{"compound": "clean TiN(100) surface", "system": "surface Ti atom (bonded to 5 N, and to C of the adsorbate; 0.1 Å above the adsorbate-free surface's top heavy atom; one of 2 alike) beside the adsorbed product of the step ZnEt* → Zn* + Et* (earlier: ZnEt2 dissociates at its bond to Et), areal coverage of 0.86 per square nanometer", "method": "r2SCAN ΔSCF on r2SCAN+rVV10 geometries", "remark": "its lab check passed, but had no case like this; the product may have lower forms", "Ti 2p3/2 core-level shift with respect to the substrate line [eV]": 0.40, "initial-state component of the Ti 2p3/2 binding energy shift with respect to the substrate line [eV]": 0.32, "ΔBE_final(Ti 2p3/2) vs. substrate peak [eV]": 0.08}
{"compound": "pristine ruthenium (0001) substrate", "system": "Ti atom (bonded to 4 O) of intact adsorbed Ti(OiPr)4, areal coverage of 0.63 per square nanometer", "method": "PBEsol ΔSCF on r2SCAN+rVV10 geometries", "remark": "not checked against measurements; less sure for a transition metal in a compound", "core-level Ti 2p3/2 binding-energy shift (relative to Ti bonded to 4 O in gaseous Ti(OiPr)4, after adding the adsorbate-free surface's work function) [eV]": -1.01}
{"compound": "bare anatase TiO2(101)", "system": "surface Ti atom (bonded to 5 O, and to Cl of the adsorbate; 0.8 Å below the adsorbate-free surface's top heavy atom) beside intact adsorbed Si2Cl6, coverage 0.86 per nm²", "method": "r2SCAN ΔSCF on r2SCAN+rVV10 geometries", "remark": "its lab check passed, but had no case like this; at best metastable, as a reacted form is lower; less sure for a transition metal in a compound", "Ti 2p3/2 core-level shift with respect to the substrate line [eV]": -0.13, "initial-state component of the Ti 2p3/2 binding energy shift with respect to the substrate line [eV]": -0.29, "ΔBE_final(Ti 2p3/2) vs. substrate peak [eV]": 0.16}
{"compound": "(-111) face of monoclinic-phase HfO2 hydroxylated to 2.3 terminal and 2.3 bridging OH nm⁻² with 2.3 coadsorbed H2O nm⁻²", "system": "Ti atom (in C9H21O3Ti; bonded to 3 O, and to 3 O of the surface) of the adsorbed product of the step O-H* + Ti(OiPr)4 → O-Ti(OiPr)3* + iPrOH, areal coverage of 0.76 per square nanometer", "method": "HSE06 ΔSCF on r2SCAN+rVV10 geometries", "remark": "not checked against measurements; the product may have lower forms; less sure for a transition metal in a compound", "core-level Ti 2p3/2 binding-energy shift (relative to Ti bonded to 4 O in gaseous Ti(OiPr)4) [eV]": 0.09}
{"compound": "clean C54-TiSi2(001)", "system": "surface Ti atom (bonded to H and 7 Si, and to B of the adsorbate; level with the adsorbate-free surface's top heavy atom) beside intact adsorbed BH3, areal coverage of 0.64 per square nanometer", "method": "RPBE ΔSCF on r2SCAN+rVV10 geometries", "remark": "its lab check passed, but had no case like this; the thin slab distorts; the surface is metastable, as it has a lower form; a bond of the surface opens", "Ti 2p3/2 core-level shift with respect to the substrate line [eV]": 0.50}